First-principles data

Q: What does LDA give for substitutional Al on the Zn site (site 4 of 5) in trigonal zinc(II) oxide (P3m1, No. 156) (1 in every 15 substituted) (remark: doubtful: it includes the strain energy of another functional's geometry)?
A: The energy of substitution is -2.57 eV.

Q: What does SCAN give for substitutional Y on the Ba site (7-fold site) in orthorhombic barium orthosilicate (1 in every 8 substituted) (remark: doubtful: it includes the strain energy of another functional's geometry)?
A: The energy of substitution is 1.71 eV.

Task: estimate the r²SCAN result for substitutional Se on the P site (next to 3 Hf and 3 Zr) in trigonal HfZr3Sb2P2 (P3m1, No. 156) (1 in every 8 substituted).
Answer: energy of substitution 0.67 eV

Q: What does SCAN+rVV10 give for substitutional Ga on the Cd site (site 1 of 5) in trigonal Cd5ZnS5Te (P3m1, No. 156) (1 in every 20 substituted) (remark: doubtful: it includes the strain energy of another functional's geometry)?
A: The energy of substitution is 1.04 eV.

Task: estimate the r²SCAN result for substitutional N on the Sb site in zinc-blende indium(III) antimonide (F-43m, No. 216) (1 in every 16 substituted).
Answer: energy of substitution 1.65 eV

Q: What does r²SCAN give for substitutional Rh on the Ga site in chalcopyrite copper gallium disulfide (I-42d, No. 122) (1 in every 8 substituted)?
A: The energy of substitution is 2.30 eV.

Task: estimate the r2SCAN+rVV10 result for substitutional Co on the Ir site in trigonal Mg3Y3Ir2Al (P31m, No. 157) (1 in every 6 substituted) (remark: doubtful: it includes the strain energy of another functional's geometry).
Answer: energy of substitution 2.22 eV

Task: estimate the PET-MAD-S 1.6 (machine-learned potential) result for Cd substituting for Zr (15-fold site) in Mn5Si3-type Zr5Si3 (P63/mcm) (1 in 20).
Answer: energy of substitution 1.90 eV

Q: What does BEEF-vdW give for substitutional P on the Te site in cubic Ir2AuTe4 (Fd-3m, No. 227) (1 in every 32 substituted) (remark: doubtful: it includes the strain energy of another functional's geometry)?
A: The energy of substitution is 0.26 eV.

Task: estimate the r²SCAN result for substitutional Ca on the Ag site in cubic PtAg3 (Pm-3m, No. 221) (1 in every 24 substituted).
Answer: energy of substitution -1.52 eV

Task: estimate the PET-OMat-S (machine-learned potential) result for Al substituting for Zn in ScHfRhZn (P4mm) (1 in 8).
Answer: energy of substitution -0.21 eV

Task: estimate the HSE result for substitutional Ca on the K site in hexagonal KLaO2 (P63/mmc, No. 194) (1 in every 8 substituted) (remark: doubtful: it includes the strain energy of another functional's geometry).
Answer: energy of substitution 0.83 eV

Q: What does r²SCAN give for substitutional Pd on the Sn site in černýite (CCdTS) (1 in every 4 substituted)?
A: The energy of substitution is 1.79 eV.

Q: What does SevenNet-0 (machine-learned potential) give for substitutional P on the Te site in orthorhombic titanium monotelluride (Pnma, No. 62) (1 in every 16 substituted)?
A: The energy of substitution is -0.84 eV.

Task: estimate the MACE-MPA-0 (machine-learned potential) result for substitutional Ag on the Cu site in tetragonal Cu2CdGeTe4 (I-42m, No. 121) (1 in every 8 substituted).
Answer: energy of substitution 0.07 eV

Q: What does optB86b-vdW give for substitutional Hf on the Ti site (next to 6 Al and 6 Ti) in orthorhombic titanium aluminide (Pmma, No. 51) (1 in every 16 substituted) (remark: doubtful: it includes the strain energy of another functional's geometry)?
A: The energy of substitution is 0.30 eV.

Q: What does MACE-MPA-0 (machine-learned potential) give for substitutional In on the Sn site in hexagonal WSnS2Se2 (P-6m2, No. 187) (1 in every 4 substituted) (remark: doubtful: it includes the strain energy of another functional's geometry)?
A: The energy of substitution is 0.11 eV.

Task: estimate the GGA-PBEsol result for substitutional Fe on the Mn site in tetragonal MnPtNi2N (P4/mmm, No. 123) (1 in every 8 substituted) (remark: doubtful: it relaxed to a cell whose proportions differ from the given one's by over 8%).
Answer: energy of substitution 0.48 eV

Q: What does GGA-PBEsol give for substitutional Fe on the Ru site (site 1 of 3) in tetragonal Ca2Ru3CoGe4 (P-4m2, No. 115) (1 in every 9 substituted) (remark: doubtful: it relaxed to a cell whose proportions differ from the given one's by over 8%)?
A: The energy of substitution is 0.38 eV.

Q: What does GGA-PBEsol give for substitutional Hg on the In site in monoclinic Ca5In2 (C2/c, No. 15) (1 in every 8 substituted)?
A: The energy of substitution is 0.06 eV.

Task: estimate the rVV10 result for substitutional Al on the Sn site in trigonal TiSnSe4 (P-3m1, No. 164) (1 in every 6 substituted).
Answer: energy of substitution -0.87 eV

Q: What does MACE-MPA-0 (machine-learned potential) give for substitutional Pb on the Sc site in thortveitite-type scandium pyrogermanate (C2/m, No. 12) (1 in every 6 substituted)?
A: The energy of substitution is 6.66 eV.

Task: estimate the GGA-PBEsol result for substitutional vanadium on the Mo site in cubic TaNbMoCr (F-43m, No. 216) (1 in every 8 substituted).
Answer: energy of substitution 0.29 eV

Task: estimate the MS1 result for substitutional Ga on the Pb site in monoclinic LiPbBr3 (P21/m, No. 11) (1 in every 6 substituted) (remark: doubtful: it includes the strain energy of another functional's geometry).
Answer: energy of substitution 1.45 eV

Q: What does r2SCAN+D3(BJ)-ATM give for Sn substituting for As in Pt5GaAs (P4/mmm) (1 in 4)?
A: The energy of substitution is 0.06 eV.

Q: What does r2SCAN+SOC give for Ta substituting for Ti (site 1 of 2) in Ti (C2/m) (1 in 36) (remark: doubtful: it includes the strain energy of another functional's geometry)?
A: The energy of substitution is 0.19 eV.

Q: What does HSE give for P substituting for C (next to 3 Ti and 3 W) in Zr2WTi2C5 (R3m) (1 in 20)?
A: The energy of substitution is -0.07 eV.

Q: What does SevenNet-0 (machine-learned potential) give for substitutional Pt on the Co site (site 1 of 2) in monoclinic Fe5Co3B8 (Cm, No. 8) (1 in every 6 substituted)?
A: The energy of substitution is 1.65 eV.

Task: estimate the r²SCAN result for substitutional Au on the Ru site (next to 6 Ru and 8 Zr) in tetragonal Zr2Ru3In (P4/mmm, No. 123) (1 in every 12 substituted) (remark: doubtful).
Answer: energy of substitution 0.31 eV

Q: What does r²SCAN give for Ti substituting for Ge in chalcopyrite ZnGeP2 (I-42d) (1 in 8)?
A: The energy of substitution is -0.63 eV.

Task: estimate the r²SCAN result for substitutional Li on the Mg site in tetragonal BaMg2Si2 (I4/mmm, No. 139) (1 in every 10 substituted).
Answer: energy of substitution -0.08 eV

Q: What does GGA-PBEsol give for substitutional Ge on the Ga site in tetragonal LaRhPdGa2 (I-4m2, No. 119) (1 in every 10 substituted)?
A: The energy of substitution is -0.22 eV.